compound  theory  remark  result
SnO₂-ZnO glass (50 mol% ZnO, balance SnO₂)  r2SCAN with HSE06's shift  a learned potential made the glass  refractive index (633 nm) 2.072
SiO₂-doped HfO₂ glass (7 mol% SiO₂)  r2SCAN with HSE06's shift  a learned potential made the glass  computed Tauc band gap 5.53 eV; refractive index (633 nm) 2.045
S₄₉Sb₃₇Ge₁₄ glass  r2SCAN with HSE06's shift  a learned potential made the glass; this method failed a lab check: Tauc gap, between like materials  computed Tauc band gap 1.01 eV
amorphous Ge33Se34Te33  r2SCAN with HSE06's shift  a learned potential made the glass; this method failed a lab check: Tauc gap, between like materials  computed Tauc band gap 0.848 eV
a-HfAlScOxNy (Hf:Al:Sc = 72:22:6, O:N = 94:6)  DFT-r2SCAN  a learned potential made the glass  static relative permittivity 17.8
B₂O₃-BaO glass (molar ratio 49.3:50.7)  DFT-r2SCAN  a learned potential made the glass  static relative permittivity 8.35
Al₂O₃-SrO glass (molar ratio 56.2:43.8)  DFT-r2SCAN  a learned potential made the glass  static relative permittivity 9.60
Ge₃₅As₃₃Te₃₂ glass  r2SCAN+rVV10  a learned potential made the glass  mass per unit volume 5.288 g/cm³; elastic modulus (E) 32.7 GPa; CN_avg 3.04; mean bond distance 2.573 Å; ΔE_form 0.0851 eV atom⁻¹
Ta₂O₅-TiO₂-TeO₂ glass (molar ratio 19:8.3:72.6)  DFT-r2SCAN  a learned potential made the glass  static relative permittivity 21.2
In₂O₃-doped ZnO glass (18.3 mol% In₂O₃)  DFT-r2SCAN  a learned potential made the glass  static relative permittivity 12.9
SiO₂-La₂O₃-CaO-Na₂O glass (molar ratio 77.1:6.7:11.2:5)  DFT-r2SCAN  a learned potential made the glass  static relative permittivity 7.29
Se₄₀As₃₅Sb₂₅ glass  a learned potential  -  density (d) 4.922 g/cm³; number density n 33.59 atoms/nm³; ⟨CN⟩ 2.717
amorphous Co78B22  DFT-r2SCAN  a learned potential made the glass  mass per unit volume 8.320 g/cm³; CN_avg 12.2; mean bond distance 2.394 Å; ΔE_form 0.0293 eV atom⁻¹
Te₈₄Ga₉Ge₇ glass  r2SCAN+rVV10  a learned potential made the glass  mass per unit volume 5.563 g/cm³; elastic modulus (E) 20.3 GPa; CN_avg 2.56; mean bond distance 2.745 Å; ΔE_form 0.0122 eV atom⁻¹
Sb₅₅S₃₇Ge₈ glass  r2SCAN with HSE06's shift  a learned potential made the glass  refractive index (1550 nm) 4.119
Bi₂O₃-SiO₂-PbO glass (molar ratio 28.2:51.3:20.5)  r2SCAN+rVV10  a learned potential made the glass  mass per unit volume 6.480 g/cm³; elastic modulus (E) 52.3 GPa; mean cation coordination number 4.80; mean bond distance 2.111 Å; ΔE_form -2.10 eV atom⁻¹
Si₀.₈₂Al₀.₁₈O₀.₅N₀.₉₄ glass  r2SCAN with HSE06's shift  a learned potential made the glass  computed Tauc band gap 4.85 eV; refractive index (633 nm) 1.883
amorphous Si72Al28 oxide  r2SCAN with HSE06's shift  a learned potential made the glass  computed Tauc band gap 6.62 eV; refractive index (633 nm) 1.507
amorphous Ge47As8Se45  r2SCAN+rVV10  a learned potential made the glass  mass per unit volume 4.786 g/cm³; elastic modulus (E) 32.1 GPa; CN_avg 3.02; mean bond distance 2.465 Å; ΔE_form -0.0916 eV atom⁻¹
HfO₂-Al₂O₃ glass (molar ratio 73.4:26.6)  r2SCAN+rVV10  a learned potential made the glass  mass per unit volume 7.508 g/cm³; elastic modulus (E) 156 GPa; mean cation coordination number 5.83; mean bond distance 2.012 Å; ΔE_form -3.53 eV atom⁻¹
ZnO-Ga₂O₃-In₂O₃-SiO₂ glass (molar ratio 76.7:12.8:3.5:7)  r2SCAN with HSE06's shift  a learned potential made the glass  refractive index (633 nm) 1.966
HfO₂-Sc₂O₃-Al₂O₃ glass (molar ratio 52.9:26.5:20.6)  DFT-r2SCAN  a learned potential made the glass  static relative permittivity 16.1
Hf₀.₉₃Al₀.₀₇O₁.₈₂N₀.₁ glass  r2SCAN with HSE06's shift  a learned potential made the glass  computed Tauc band gap 4.78 eV; refractive index (633 nm) 2.118
amorphous C55Si22B13N10 at 2.681 g/cm³  r2SCAN+rVV10  a learned potential made the glass  elastic modulus (E) 273 GPa; CN_avg 3.52; mean bond distance 1.686 Å; ΔE_form 0.170 eV atom⁻¹; hydrostatic stress (compression positive) -0.16 GPa